We ran revTPSS on SnMoO₄ in #109 (remark: doubtful: it includes the strain energy of another functional's geometry) and found that its formation energy per atom is -1.7 eV/atom.

We ran r2SCAN meta-GGA on Sc₃Pt₂ in #164 and found that its formation energy per atom is -1.2 eV/atom.

When CdSbP in #160 is calculated with MS0 (remark: doubtful: it includes the strain energy of another functional's geometry), the formation energy per atom is 0.2 eV/atom.

We ran PET-OMat-S (machine-learned potential) on Zr6PtPd in Pm-3 and found that its formation energy per atom is -0.4 eV/atom.

We ran MACE-MPA-0 (machine-learned potential) on YLu in #187 ((1,1) superlattice) and found that its formation energy per atom is 0.0 eV/atom.

We ran r2SCAN meta-GGA on LuScCu2Si2 in P-6m2 (2 + 2 superlattice) and found that its formation energy per atom is -0.7 eV/atom.

Experiment gives RuSi (phase not stated) a formation enthalpy of -84.5 kJ/mol, or -0.438 eV/atom (298 K). We ran PET-MAD-S 1.6 (machine-learned potential) on CsCl-type RuSi and found that its formation energy per atom is -0.7 eV/atom.

We ran BLYP on Ba2Sr2Pt2AuZn in P-6m2 (2 + 2 superlattice) (remark: doubtful: it includes the strain energy of another functional's geometry) and found that its formation energy per atom is -0.7 eV/atom.